According to r²SCAN, orthorhombic TiNiP in Pnma has a resistivity ρ at 300 K of 84.7 μΩ·cm. At the r²SCAN level, orthorhombic Zr3O in Cmmm shows a resistivity ρ at 300 K of 25.3 μΩ·cm.